Crystal & Case & Method & Remark & Initial-state O 1s binding energy relative to the average for oxygen in the defect-free film [eV] & Initial-state ΔBE(O 1s) vs. the same atom without the defect [eV] \\
\hline
amorphous InGaZnO4 of low density (5.53 g/cm³) & O atom (bonded to 2 In and 1 Ga; 2.72 Å from the defect) at an O vacancy holding two H (charge +2; as one H on metal and a hydroxyl; the missing O was bonded to 4 In; nearest metals In at 2.3 Å, In at 2.3 Å, In at 2.3 Å, In at 2.6 Å and Ga at 3.6 Å) & r2SCAN & not checked against measurements; a learned potential made the glass; without the cell's charged background, about 0.2 eV higher per unit of positive charge; with the core hole its sign may differ & 0.37 & 0.56 \\
amorphous indium-gallium oxide (1:1 In:Ga) & O atom (bonded to 1 In and 2 Ga; 3.87 Å from the defect) at an O vacancy holding one H (charge +1; as H on metal; the missing O was bonded to 3 In; nearest metals In at 2.0 Å, In at 2.1 Å, In at 2.5 Å, Ga at 3.2 Å and In at 3.5 Å) & r2SCAN & not checked against measurements; a learned potential made the glass; without the cell's charged background, about 0.2 eV higher per unit of positive charge; with the core hole its sign may differ & 0.11 & 0.22 \\